DFT results

Task: estimate the r2SCAN result for one H atom captured by the Ti monovacancy in cubic RuTi (space group Pm-3m, no. 221) (H next to 2 Ru and 2 Ti) (remark: not checked against measurements; it has a very soft mode at the vacancy, so its vibrations are rough).
Answer: E$_b$ of interstitial H to the vacancy (with ZPE, E$_b$ > 0 for attraction) 0.99 eV